First-principles data

C15 TiCr$_{2}$, Li atom occupying a Ti lattice site, 1 in every 8 substituted / hybrid DFT (HSE06) / density of states N(E) averaged over approximately E$_{F}$ ± 0.4 eV: 0.616 states/eV per atom
Bi2 S4 Sb4 Te5, Ge atom occupying a Bi lattice site (next to 2 S and 4 Te) in a sheet, 1 in every 4 substituted / HISS (remark: doubtful) / E$_{vac}$ − E$_{CBM}$: 5.25 eV
Rb2AgBiCl6 (space group I4/m), (100) surface, 11.0 Å film / DFT-LDA (remark: doubtful: it includes the strain energy of another functional's geometry) / surface energy: 0.30 J/m^2
monoclinic Ag2 Hg1 S2 Se2 Si1 (space group No. 5) / HISS / theoretical largest gap near E$_{F}$: 1.723 eV / theoretical occupied-unoccupied gap: 1.723 eV
ZnCuSn2O6 (space group R3) / TASK / net magnetic moment μ: 0.10 μB per atom
Na2Mn3Cl8 (space group R-3m), I substituting for Cl (3-fold site), 1 in 16 / DFT (r2SCAN) / total magnetic moment per cell: 30 μ_B / maximum site-projected spin moment: 4.542 μ_B
rhombohedral Au2 Cu1 Zn4 (space group No. 166), neutral vacant Zn site (13-fold site), supercell of 28 atoms / DFT (PBEsol) / density of states N(E) averaged over approximately E$_{F}$ ± 0.4 eV: 0.269 states/eV per atom
orthorhombic P3 Pd1 Si2 (space group No. 44), neutral vacant P site (next to 1 Pd and 3 Si), 30-atom cell, μ$_{i}$ = μ$_{i}$(pure element) / optB88-vdW (remark: doubtful: it includes the strain energy of another functional's geometry) / defect formation energy: 2.36 eV
Al8 Ir2 Rh1, (001) film, thickness ≈ 11 Å, indices referred to the ordered cell / hybrid DFT (HSE06) / density of states N(E) averaged over approximately E$_{F}$ ± 0.2 eV: 0.241 states/eV per atom
ZrNiAl (space group P-62m), Au substituting for Ni (6-fold site), 16.7% Au / DFT (PBEsol) / density of states N(E) averaged over approximately E$_{F}$ ± 0.4 eV: 0.655 states/eV per atom
Hf2In4Ga (space group P4/mbm), neutral Ga interstitial, 28-atom cell / DFT (r2SCAN) / greatest distance moved by any host atom: 0.322 Å
triclinic ordered CdAs$_{1.25}$P$_{0.75}$ (space group No. 1) / HSEsol / theoretical E$_{g}$: 1.83 eV
B2 VRu(110) slab, thickness t = 6.3 Å / DFT (r2SCAN) / theoretical E$_{g}$: 0.00 eV; vs observed: bulk VRu (CsCl type, Pm-3m): band gap 0 eV (a metal, no gap)
orthorhombic Au1 Cs1 P1 Rb1(010) slab (space group No. 40), thickness t = 19.0 Å / DFT (r2SCAN) / E$_{vac}$ − E$_{VBM}$: 1.95 eV
CrGaSe3 (space group Cc), Ni substituting for Cr, 1 in 6 / r2SCAN+rVV10 / total magnetic moment per cell: 16 μ_B / maximum site-projected spin moment: 3.074 μ_B
orthorhombic Ag6 Ba3 Ga8 Pd2 Sr1 (space group No. 42) / DFT (r2SCAN) / average distance from Sr to its 18 nearest neighbors: 3.537 Å
monoclinic Au1 Cl2 I1 Rb4 (space group No. 10), Te atom occupying a Cl lattice site (site 2 of 2), 1 in every 8 substituted / r2SCAN+D3(BJ) (remark: doubtful: it includes the strain energy of another functional's geometry) / substitution energy E$_{sub}$: 3.48 eV
monoclinic As4 La2 Sc1 Zr1 (space group No. 10), neutral vacant Zr site, supercell of 32 atoms / DFT (PBEsol) / density of states N(E) averaged over approximately E$_{F}$ ± 0.4 eV: 0.296 states/eV per atom
rhombohedral Ag2 Cu4 Pt1(11-20) slab (space group No. 160), thickness t = 4.1 Å / hybrid DFT (HSE06) / density of states N(E) averaged over approximately E$_{F}$ ± 0.2 eV: 0.369 states/eV per atom
trigonal Cs1 F6 K1 Sn1 (space group No. 156) / DFT (PBEsol) / theoretical E$_{g}$: 5.42 eV
tetragonal Ag6 Mg7 Rh2 Sc1 (space group No. 107) / DFT (r2SCAN) / mass density: 6.373 g/cm3 / average nearest-neighbor distance ⟨d$_{NN}$⟩: 2.793 Å / average distance from Sc to its 14 nearest neighbors: 3.002 Å / average distance from Mg to its 14 nearest neighbors: 3.019 Å
TlInF3 (space group C2/m), (010) surface, 8.7 Å film / HISS / theoretical E$_{g}$: 3.61 eV
1T-HfTe$_{2}$ (space group No. 164), Pd atom occupying a Hf lattice site, 1 in every 9 substituted / DFT (r2SCAN) / density of states N(E) averaged over approximately E$_{F}$ ± 0.4 eV: 0.291 states/eV per atom
KBaMo6Te6 (space group P-6) / PET-OMat-S (machine-learned potential) / volume per atom: 27.2 Å³ per atom